{"formula": "amorphous InGaZnO4 cooled from the melt at 270 K/ps", "case": "Ga atom (bonded to 4 O at 1.83 to 1.90 Å), quenched structure 5, no defects", "xc": "HSE06 on r2SCAN geometries", "remark": "such values missed their lab check; a learned potential made the glass", "quadrupole coupling C_Q of ⁷¹Ga [MHz]": 22.4}
{"formula": "α-Al2O3", "sg": "R-3c", "case": "F dopant on an O site next to a C dopant on an Al site, charge +2, atom: O with 1 C at 1.31 Å and 1 Al at 2.03 Å, 1.3 Å from the defect", "xc": "HSE06 ΔSCF on r2SCAN geometries", "remark": "such values missed their lab check", "core-level O 1s binding-energy shift (relative to the perfect crystal) [eV]": 3.24}
{"formula": "Cu native-oxide surrogate, Cu2O(100) with 5.6 bridging OH per square nanometer", "case": "reaction C4H10O3P* + H2O → BuPO3H2 + OH* at a full inhibitor layer of butylphosphonic acid (bound by BuPO3H2 + OH* → PC4H10O3* + H2O; 5.6 per nm²), 1.43 nm² slab cell, gas phase at 10 Pa", "xc": "transition-state theory on r2SCAN+rVV10", "remark": "this method missed its lab check on layers' densities and losses; a higher saddle may lie on the way", "Arrhenius activation energy of the reaction from the adsorbed state (250 °C) [eV]": 1.19, "log10 of the prefactor of the reaction from the adsorbed state in s⁻¹ (250 °C)": 9.8, "log10 of the rate constant of the reaction from the adsorbed state in s⁻¹ (250 °C)": -1.7, "log10 of the reverse rate constant in s⁻¹ (250 °C)": 9.9, "log10 of the reaction probability per collision (250 °C)": -14.7}
{"formula": "non-crystalline Ga-Zn oxide of metal composition Ga:Zn = 2:1", "case": "metal with the most spin at an O vacancy (charge +1)", "xc": "r2SCAN meta-GGA", "remark": "not checked against measurements; a learned potential made the glass; this method's Ga and In couplings were 30 to 70% too small in two measured radicals; the isotropic part lacks core polarization; such forms are almost never the stable ones; some sites may ionize in a larger cell", "isotropic ⁶⁹Ga hyperfine coupling (mean over 23 sites where that is Ga) [MHz]": 1972, "isotropic ⁶⁹Ga hyperfine coupling (lowest of 23 sites where that is Ga) [MHz]": 958, "isotropic ⁶⁹Ga hyperfine coupling (highest of 23 sites where that is Ga) [MHz]": 3353, "scatter (1σ) of the isotropic ⁶⁹Ga hyperfine coupling (over 23 sites where that is Ga) [MHz]": 765, "isotropic ⁶⁹Ga hyperfine coupling (mean over the 20 sites where it's bonded to 3 O) [MHz]": 2064, "isotropic ⁶⁹Ga hyperfine coupling (mean over the 3 sites where it's bonded to 4 O) [MHz]": 1354}
{"formula": "coherent epitaxial V film on Co(0001)", "xc": "GGA-PBEsol", "remark": "the same calculation in r2SCAN+rVV10 missed its lab check on wetting; a layer relaxed to another structure in this method", "energy per atom to bury the first monolayer under the substrate's top layer [eV]": -0.33}
{"formula": "non-crystalline In-Zn oxide of metal composition In:Zn = 1:3", "case": "In atom (with a share of the trapped electrons; neighbours O at 2.08, 2.16 and 2.20 Å; nearest metal Zn at 2.57 Å; 4.0 Å from the defect) at interstitial H (charge -1; as a hydroxyl; nearest metals Zn at 2.2 Å, Zn at 2.3 Å, Zn at 2.4 Å, Zn at 2.6 Å and In at 2.8 Å)", "xc": "LAK ΔSCF on r2SCAN geometries", "remark": "not checked against measurements; a learned potential made the glass; it may ionize in a larger cell; metals trap two of the electrons, and in HSE06 such forms are almost never as stable as charge +1; without the cell's charged background, about 0.2 eV higher per unit of positive charge", "core-level In 3d binding-energy shift (relative to its element's mean in the defect-free film) [eV]": -0.52}
{"formula": "a-SiO2 with an OH site density of 4.1 sites/nm²", "case": "reaction O-H* + Ru(EtCp)(NC4H4) → O-Ru(EtCp)* + pyrrole (Ru(EtCp)(NC4H4) = (ethylcyclopentadienyl)(pyrrolyl)ruthenium) at a full inhibitor layer of bis(dimethylamino)dimethylsilane (bound by SiMe2(NMe2)2 + H* → SiC4H12N* + C2H7N; 2.1 per nm²), simulation cell cross-section 1.45 nm²", "xc": "r2SCAN+rVV10", "remark": "not checked against measurements; one patch of a glass that a learned potential made; the slab has a lower form", "reaction energy (from the separated reactants to the adsorbed products) [eV]": 0.40, "reaction energy (from the separated reactants to the separated products) [eV]": 1.28}
{"formula": "the aqueous cleavage of the Si-O bond of Si(OH)2F-OSiH3 (a cluster model of SiO2) by HF", "case": "no further explicit waters, etchant at 1 mol/L, associative path", "xc": "r2SCAN-D4/SMD//B3LYP-D4", "remark": "this method missed its lab check", "Gibbs energy barrier at 25 °C (largest rise from the reactants or any minimum reached first) [kJ/mol]": 84.7, "log10 of the Eyring rate per bond in s⁻¹ (25 °C, 1 mol/L of etchant)": -2.0}
{"formula": "amorphous InGaZnO_x (In/Ga/Zn molar ratio 1/3/2)", "case": "O atom (neighbours Ga at 1.83 Å (which has 4 O), In at 2.16 Å (5 O), In at 2.30 Å (5 O), In at 2.55 Å (4 O); 2.75 Å from the defect) at an O vacancy holding one H (charge -1; as H on metal; the missing O was bonded to 2 In, 1 Ga and 1 Zn; nearest metals Ga at 1.8 Å, In at 1.9 Å, Zn at 2.6 Å, In at 3.0 Å and Ga at 3.6 Å)", "xc": "r2SCAN ΔSCF", "remark": "not checked against measurements; a learned potential made the glass; it may ionize in a larger cell; metals trap two of the electrons, and in HSE06 such forms are almost never as stable as charge +1; without the cell's charged background, about 0.2 eV higher per unit of positive charge", "core-level O 1s binding-energy shift (relative to its element's mean in the defect-free film) [eV]": 0.36}
{"formula": "the aqueous cleavage of the Si-O bond of Si(OH)F2-OH by acid hydrolysis with H3O⁺", "case": "3 further explicit waters, etchant at 1 mol/L, associative path", "xc": "ωB97M-V/SMD//B3LYP-D4", "remark": "this method missed its lab check; probably too high, as the hydronium must stay beside the bond", "gas-phase electronic part of the Gibbs energy barrier at 25 °C [kJ/mol]": -7.2, "continuum solvation part of the Gibbs energy barrier at 25 °C [kJ/mol]": -8.0, "zero-point part of the Gibbs energy barrier at 25 °C [kJ/mol]": 15.8, "thermal enthalpy part of the Gibbs energy barrier at 25 °C [kJ/mol]": -5.3, "entropic (-TΔS) part of the Gibbs energy barrier at 25 °C [kJ/mol]": 62.8}
{"formula": "reaction IrF* → Ir* + F* on Ir(211) precovered with 7.3 CO per nm²", "case": "cell cross-section 1.09 nm^2", "xc": "harmonic transition-state theory on optB88-vdW//rev-vdW-DF2", "remark": "the same calculation in rev-vdW-DF2 missed its lab check on clean surfaces' barriers; the layer rearranges into a lower form than its reference; the layer has a lower arrangement that the search missed", "log10 of the backward rate constant in s⁻¹ (300 °C, per site at unit coverages)": 10.7}
{"formula": "the reaction SiHCl* → SiCl* + H* on Co(0001)", "xc": "rev-vdW-DF2", "remark": "not checked against measurements", "reaction energy (each species adsorbed separately) [eV]": -0.61}
{"formula": "the reaction Al(acac)* → Al* + acac* on Al/Ni-terminated NiAl(110)", "case": "acac: acetylacetonate", "xc": "rev-vdW-DF2", "Al-O distance in the transition state (breaking bond) [Å]": 2.63, "magnitude of the transition state's imaginary frequency (rigid slab) [cm-1]": 85, "net Bader charge on the adsorbate in the transition state [e]": -0.36, "zero-point correction to the forward barrier [eV]": -0.06}
{"formula": "RuAl", "sg": "Pm-3m", "case": "Pt on Ru's site at the top of the slip by [001] on (110)", "xc": "PBEsol on r2SCAN geometries", "remark": "not checked against measurements; the reference site may not be converged; the straight path's top, though a path that relaxes sideways is lower", "segregation energy (on the site nearest the fault plane, negative if bound) [eV]": 0.226, "segregation energy (on the lowest site near the fault, negative if bound) [eV]": -0.017}
{"formula": "NiSi", "sg": "Pnma", "case": "isolated [010] nanowire with a diameter of 1 nm, made, Ni11Si11 per period, 22 atoms in total", "xc": "RPBE on rescaled r2SCAN geometries", "remark": "not checked against measurements", "excess energy over the bulk crystal (0 K) [eV/atom]": 0.543, "excess energy per nominal surface area (0 K) [J/m²]": 1.77}
{"formula": "zinc-blende SiGe", "sg": "F-43m", "case": "P dopant on a Si site next to a P dopant on a Ge site, ordered alloy, ground-state structure in each charge state", "xc": "HSE06 hybrid DFT", "remark": "not checked against measurements", "lowest principal value of the elastic dipole (positive if it expands the crystal) (charge +1, Fermi level at the valence band top) [eV]": -5.3, "middle principal value of the elastic dipole (positive if it expands the crystal) (charge +1, Fermi level at the valence band top) [eV]": -5.3, "highest principal value of the elastic dipole (positive if it expands the crystal) (charge +1, Fermi level at the valence band top) [eV]": 5.5}